GGA-PBEsol predicts that a neutral aluminum-on-zinc antisite (AlZn) (site 1 of 2) in rhombohedral AlBaZn2 [R3m, #160] (32-atom cell) has a N(E) within ~0.4 eV of EF of 0.643 states/eV per atom.

r²SCAN gives antimony at the tellurium position (SbTe) (site 5 of 5) in trigonal Hf3STe5 [P3m1, #156] (1 in 20) a N(E) within ~0.4 eV of EF of 0.204 states/eV per atom.

r²SCAN gives a neutral missing sulfur atom (VS) (site 5 of 5) in monoclinic S7SeSn2W2 [Cm, #8] (36-atom cell) a N(E) within ~0.4 eV of EF of 0.257 states/eV per atom.

HSEsol predicts that Ag substituting for Pt in ScRh2PtB [P2/m] (1 in 6) has a N(E) within ~0.4 eV of EF of 0.225 states/eV per atom.